Al₂FeGaMg₂O₈ (No. 44), temperature: 300 by HSE06 hybrid DFT -> share of the heat-carrying phonons' scattering that is by four-phonon collisions at 300 K by the Boltzmann equation in HSE06 2.3 %, free path beyond which half of the heat is carried at 300 K by the Boltzmann equation in HSE06 107.1 nm
Ca₆N₂Te₃ (No. 167) by r²SCAN+rVV10 -> lattice thermal conductivity in its best direction at 300 K by the Boltzmann equation in r2SCAN 3.38 W/(m K)
chromium monotelluride (No. 166) by DFT (PBEsol) -> phonon-limited resistivity at 300 K along the best direction 33.89 μΩ cm, mean spin polarisation of a current that phonons alone scatter 6 %, size of the mean spin polarisation of a current that phonons alone scatter 6 %, largest spin polarisation along any direction of a current that phonons alone scatter 71 %
Ge₄La₃N₁₁Ti₂ (No. 7) by HSE06, on the structure from r²SCAN, of the electrons alone, at long wavelengths -> birefringence in HSE06 0.031, refractive index in HSE06 2.375